Computed values

| formula | case | method | remark | permeation energy barrier ΔE_perm (top of the easiest pathway through the glass, with the free gas as zero), median value for 5 cells [eV] | median diffusion activation energy ED (5 cells, maximum along the most favourable pathway through the glass, measured from the most stable site) [eV] |
|---|---|---|---|---|---|
| amorphous SiO2 | one Ar atom | r²SCAN on r²SCAN+rVV10 geometries | not checked against measurements; a learned potential made the glass | 1.38 | 1.40 |